Computed values

With DFT-HSE06, we obtain for tetragonal Pb2SnO4 (I4/mmm) (pressurized to 3 GPa) (remark: doubtful: two programs disagree under PBEsol) an onset of strong absorption (10 per μm) of 3.414 eV.
With optB88-vdW, we obtain for GaBr2I (C2/m) (remark: doubtful) a hole mass (harmonic mean over directions) of 7.135 m_e.
With rVV10, we obtain for cubic TiMnFePt (F-43m) (+2.25% (001) biaxial strain) an orbital moment of the most magnetic element of 0.035 μB, an energy relative to the unstrained cell of 6.801 meV/atom and a mean in-plane stress, positive in tension of 3.739 GPa.
Calculations on tetragonal Mn3FePd2 (P4/mmm) with MACE-MPA-0 (machine-learned potential) yield a shear modulus (Hill average) of 61.65 GPa, a Young's modulus (Hill average) of 160.8 GPa, an elastic constant C11 of 190.0 GPa, an elastic constant C12 of 91.04 GPa, an elastic constant C13 of 123.5 GPa and an elastic constant C33 of 182.8 GPa.
Calculations on Hf2Zr3N5 (I4/mmm) with DFT-PBEsol yield a density of states within about 0.2 eV of the Fermi level of 0.317 states/eV per atom.
With r2SCAN+rVV10, we obtain for monoclinic As4Se2S3 (C2/c) ([100] axis strained uniaxially by -1.2%) a median energy of the optical transitions of 3.970 eV.
Calculations on tetragonal YLuIn2Al4 (P4/mmm) with HSE12s yield a bulk modulus of 71 GPa.
Calculations on ZnGeO3 ilmenite (+3% shear deformation between [1-100] and [0001]) with PET-OMAD-S+D3(BJ) (machine-learned potential) yield an energy relative to the unstrained cell of 0.838 meV/atom and a shear stress of 0.970 GPa.